First-principles data

Q: What does r²SCAN+rVV10 give for BaIn2Se4 (Pnma)?
A: The conduction-band density of states effective mass is 0.12 m0, the smallest principal value of the conduction-band effective mass tensor is 0.11 m0, the m*e along the heaviest axis is 0.17 m0, the energy separation to the next conduction band at the CBM is 0.38 eV, the m*_DOS,h is 5.83 m0 and the mh* along the lightest direction is 1.00 m0.

Task: estimate the r2SCAN result for PtSnS (Pca21).
Answer: conduction-band density of states effective mass 0.60 m0, smallest principal value of the conduction-band effective mass tensor 0.19 m0, m*e along the heaviest axis 0.32 m0, energy separation to the next conduction band at the CBM 0.64 eV, m*_DOS,h 1.69 m0 and mh* along the lightest direction 0.31 m0

Q: What does r2SCAN give for otavite (cadmium carbonate) (R-3c)?
A: The conduction-band density of states effective mass is 0.69 m0, the smallest principal value of the conduction-band effective mass tensor is 0.45 m0, the m*e along the heaviest axis is 1.64 m0, the energy separation to the next conduction band at the CBM is 1.50 eV, the m*_DOS,h is 5.13 m0 and the mh* along the lightest direction is 1.49 m0.

Task: estimate the r2SCAN result for ScOCl (Pmmn).
Answer: conduction-band density of states effective mass 4.46 m0, smallest principal value of the conduction-band effective mass tensor 0.88 m0, energy separation to the next conduction band at the CBM 0.11 eV, m*_DOS,h 3.05 m0, mh* along the lightest direction 1.25 m0 and largest principal effective mass of holes 5.68 m0

Q: What does r²SCAN+D4 give for Ag3I2Cl (R3m)?
A: The conduction-band density of states effective mass is 0.24 m0, the smallest vertical gap to the next band up among states near the conduction band edge is 2.14 eV, the smallest principal value of the conduction-band effective mass tensor is 0.22 m0, the m*e along the heaviest axis is 0.27 m0, the energy separation to the next conduction band at the CBM is 2.33 eV and the m*_DOS,h is 4.08 m0.

Task: estimate the r2SCAN result for Sr2Mg(BO3)2 (C2/m).
Answer: conduction-band density of states effective mass 0.70 m0, smallest principal value of the conduction-band effective mass tensor 0.44 m0, m*e along the heaviest axis 0.96 m0, energy separation to the next conduction band at the CBM 0.38 eV, m*_DOS,h 3.76 m0 and mh* along the lightest direction 1.01 m0

Task: estimate the r²SCAN+rVV10 result for Tl2FeGaS4 (C2).
Answer: conduction-band density of states effective mass 5.07 m0, smallest principal value of the conduction-band effective mass tensor 4.14 m0, m*e along the heaviest axis 8.48 m0, energy separation to the next conduction band at the CBM 0.11 eV, m*_DOS,h 1.92 m0 and mh* along the lightest direction 0.93 m0

Task: estimate the r²SCAN+rVV10 result for LiSrAs (Pnma).
Answer: conduction-band density of states effective mass 0.653 m0, smallest principal value of the conduction-band effective mass tensor 0.23 m0, m*e along the heaviest axis 1.316 m0, energy separation to the next conduction band at the CBM 0.48 eV, m*_DOS,h 0.553 m0 and mh* along the lightest direction 0.274 m0

Q: What does r2SCAN give for Cu2ZnSnS4 (I-4)?
A: The conduction-band density of states effective mass is 0.127 m0, the smallest principal value of the conduction-band effective mass tensor is 0.14 m0, the m*e along the heaviest axis is 0.143 m0, the energy separation to the next conduction band at the CBM is 1.67 eV, the m*_DOS,h is 1.121 m0 and the mh* along the lightest direction is 0.77 m0.

Q: What does r2SCAN give for ordered Cd0.5Zn0.5GeO3 (R-3)?
A: The conduction-band density of states effective mass is 0.25 m0, the smallest principal value of the conduction-band effective mass tensor is 0.25 m0, the m*e along the heaviest axis is 0.25 m0, the energy separation to the next conduction band at the CBM is 2.84 eV, the m*_DOS,h is 15.78 m0 and the mh* along the lightest direction is 4.08 m0.

Q: What does r²SCAN+D4 give for ScTeBr (Pmmn)?
A: The conduction-band density of states effective mass is 2.55 m0, the smallest vertical gap to the next band up among states near the conduction band edge is 0.00 eV, the smallest principal value of the conduction-band effective mass tensor is 1.07 m0, the m*e along the heaviest axis is 2.55 m0, the energy separation to the next conduction band at the CBM is 0.00 eV and the m*_DOS,h is 1.04 m0.

Task: estimate the r²SCAN+rVV10 result for BiCr3Se6 (C2/m).
Answer: conduction-band density of states effective mass 1.13 m0, smallest principal value of the conduction-band effective mass tensor 0.07 m0, m*e along the heaviest axis 4.70 m0, energy separation to the next conduction band at the CBM 0.40 eV, m*_DOS,h 0.62 m0 and mh* along the lightest direction 0.19 m0

Task: estimate the r²SCAN+rVV10 result for Mg2MnAs2 (P-3m1).
Answer: conduction-band density of states effective mass 2.14 m0, smallest principal value of the conduction-band effective mass tensor 0.39 m0, m*e along the heaviest axis 3.62 m0, energy separation to the next conduction band at the CBM 0.81 eV, m*_DOS,h 0.90 m0 and mh* along the lightest direction 0.13 m0

Task: estimate the r2SCAN result for SrSnN2 (I-42d).
Answer: conduction-band density of states effective mass 0.26 m0, smallest principal value of the conduction-band effective mass tensor 0.22 m0, m*e along the heaviest axis 0.30 m0, energy separation to the next conduction band at the CBM 2.68 eV, m*_DOS,h 1.45 m0 and mh* along the lightest direction 0.45 m0

Task: estimate the r2SCAN result for KSbO2 (C2/c).
Answer: conduction-band density of states effective mass 0.66 m0, smallest principal value of the conduction-band effective mass tensor 0.53 m0, m*e along the heaviest axis 0.97 m0, energy separation to the next conduction band at the CBM 1.75 eV, m*_DOS,h 4.58 m0 and mh* along the lightest direction 0.87 m0

Task: estimate the r2SCAN result for copper(I) iodide (P63/mmc).
Answer: conduction-band density of states effective mass 0.30 m0, smallest principal value of the conduction-band effective mass tensor 0.18 m0, m*e along the heaviest axis 0.40 m0, energy separation to the next conduction band at the CBM 1.24 eV, m*_DOS,h 3.32 m0 and mh* along the lightest direction 1.78 m0
When CuI (F-43m) is measured, the electron mass is 0.33 m_e (weighted average over directions). When CuI (γ, F-43m) is measured, the hole mass is 1.4 m_e.